Calculated properties

crystal & space group & system & functional & remark & result \\
\hline
La$_2$OSe$_2$ & P2$_1$/c, monoclinic & - & HSE06 & - & magnetization M 0.00 μB/atom \\
CdTi$_8$Sn$_7$F$_{48}$ & Fm$\bar{3}$m, cubic & - & PBE0 & - & magnetization M 0.00 μB/atom \\
ScSiI & P$\bar{3}$m1, trigonal & - & r2SCAN+rVV10 & - & volume per atom 24.7 Å³/atom \\
half-Heusler LiMgSb & F-43m & - & r2SCAN & - & ε$_∞$ (r2SCAN) 7.85 \\
Cu$_5$O$_2$(AsO$_4$)$_2$ & P$\bar{1}$, triclinic & (111) slab & r2SCAN+U & - & E$_{surf}$ 0.48 J m⁻² \\
Ba$_3$GeCl$_2$ & C2/m, monoclinic & - & r2SCANh & - & calculated energy gap 0.61 eV \\
PrAuSb$_2$ & P4/nmm, tetragonal & (102) slab & r2SCAN+rVV10 & - & E$_{surf}$ 0.90 J m⁻² \\
F6InSc & R-3, #148 & (01-12) face & r2SCAN & may be polar & E$_{surf}$ 1.73 J m⁻² \\
Fe$_5$Pt$_6$Al & Cmmm, orthorhombic & - & r2SCAN & - & maximum on-site magnetic moment 3.32 Bohr magnetons; μ$_{0M}$ 1.24 T; magnitude of the spin polarisation of the Fermi-level density of states 51 %; magnetic energy difference ΔE = E$_{other}$ − E$_{FM}$ (lowest-energy other order) 23 meV per magnetic atom \\
Ti$_2$AlB$_6$ & P6/mmm, hexagonal & - & r2SCAN & - & heat of formation -0.72 eV per atom \\
Ti$_3$TaIn$_2$ & P4/mmm, tetragonal & - & r2SCAN+rVV10 & - & heat of formation -0.20 eV per atom \\
CuAu-ordered GaSb$_{0.5}$As$_{0.5}$ & P$\bar{4}$m2, tetragonal & - & r2SCAN+rVV10 & - & {001} Wulff area fraction 0.0 % \\
lanthanum(III) sulfate (La$_2$(SO$_4$)$_3$) & R$\bar{3}$c, rhombohedral & neutral missing O atom, under oxygen-rich conditions & r2SCAN & - & defect formation energy 3.10 eV \\
PdAu$_2$Te$_6$ & P$\bar{3}$1m, trigonal & - & optB86b-vdW & - & calculated energy gap of a single layer in vacuum 0.00 eV \\
La$_3$SnO$_6$ & R$\bar{3}$, rhombohedral & missing O atom & r2SCAN, against HSE06's band edges & - & E$_C$ − E$_D$ of the O vacancy 1.61 eV; trap depth of the deepest defect level, relative to the nearest band edge 1.64 eV; energy of the defect's acceptor level (E$_{VBM}$ = 0) 2.01 eV \\
NaFeN & P6$_3$mc, hexagonal & - & r2SCAN & - & G 26 GPa; Young's modulus 69 GPa \\